DFT results

r²SCAN predicts that the point defect V_In^0 (9-fold site) in Au5In3 (Cmcm, orthorhombic) (Au-rich environment, 32 atoms per supercell) has a formation energy of 0.8 eV. PBEsol gives a (110)-oriented MgAuSb surface (F-43m, cubic) (film thickness 11.4 Å) a surface energy of 0.7 J/m2. r2SCAN+SOC predicts that AlSnS2 (I4/mcm, tetragonal) has a formation energy of -0.8 eV/atom. HSE12s gives Pd2NiSiGe3 (Cm, monoclinic) a density of states within about 0.4 eV of the Fermi level of 0.307 states/eV per atom. PBEsol predicts that SbGaO3 (Cm) has a mean electron effective mass of 0.45 m_e. r²SCAN gives the point defect Pd_Rh in RhPt2 (I4/mmm, tetragonal) (substitution level 1/9) a density of states within about 0.4 eV of the Fermi level of 1.515 states/eV per atom. GAM predicts that the point defect V_Zn^0 (site 2 of 3) in MgCdZn3O5 (Cm, monoclinic) (30-atom supercell) has a net spin moment of the cell of 2 μB and a largest spin moment on one atom of 0.346 μB. r2SCAN+D3(BJ) gives W2TiMoS8 (Pmm2, orthorhombic) a lattice constant a of 3.193 Å, a lattice constant b of 12.22 Å and a lattice constant c of 5.578 Å. PET-OMAD-S (machine-learned potential) gives a (001)-oriented AuSn2 surface (C2/c, monoclinic) (film thickness 4.3 Å) a surface energy of 0.7 J/m2. PBEsol+DMFT predicts that Co5WSi4 (P4/mmm, tetragonal) has a largest lasting moment of a d shell in the paramagnet of 0.256 μB, a largest instantaneous moment of a d shell of 1.373 μB and a mass enhancement of the quasiparticles of 1.425. r2SCAN+SOC predicts that the (110) surface of LaScZn2 (P4/mmm) (7.3 Å film) has a surface energy of 1.0 J/m2. HSEsol predicts that a (100)-oriented CaVAs2O8 surface (C2/m, monoclinic) (film thickness 8.0 Å) has an ionization energy of 8.0 eV.